Lu4S5O3 (Cm, No. 8) by HSE06 -> K0 86 GPa
MgSc2N (P63/mmc), (11-20) surface, 4.8 Å film by r2SCAN+D3(BJ)-ATM (remark: doubtful: it includes the strain energy of another functional's geometry) -> E_surf 1.60 J/m^2
UB2C (R-3m, No. 166), substitutional N impurity at the C site (N_C), 1 in 6 by HSE06 (remark: doubtful: it includes the strain energy of another functional's geometry) -> substitutional energy -1.48 eV
InAl3As3Sb (P1, No. 1), neutral Al monovacancy (V_Al) (next to 3 As and 1 Sb), 32-atom cell, from the pure elements by PBEsol -> ΔEf 3.35 eV
ScHfAg4 (P4/mmm, No. 123) by MS1 -> electronic DOS in a window of about ±0.2 eV centered on the Fermi energy 0.408 states/eV per atom
IrRhIn2 (P4/mmm, No. 123) by PBEsol -> electronic DOS in a window of about ±0.4 eV centered on the Fermi energy 0.437 states/eV per atom
L12 PdCu3 (311) (Pm-3m, No. 221), 5.5 Å film by PBEsol -> work function Φ 4.70 eV
LaIrGe2, (001)-oriented film, about 9 Å thick, with Ni for the outermost Ir by HSE06 -> work function Φ 3.88 eV